{"formula": "AlB2-type CrB2", "sg": "P6/mmm", "xc": "HSE", "magnetic moment [μB/atom]": 0.77}
{"formula": "Ta₂SnVS₈", "sg": "Pmm2, #25", "xc": "r2SCAN+D3(BJ)", "remark": "doubtful", "magnetic moment [μB/atom]": 0.13}
{"formula": "spinel Ni₂GeO₄", "case": "-2% isotropic strain within the (001) plane", "xc": "optB86b-vdW", "magnetic moment [μB/atom]": 0.57}
{"formula": "Cr2InGaO8", "sg": "Imm2", "xc": "rVV10", "magnetic moment [μB/atom]": 0.17}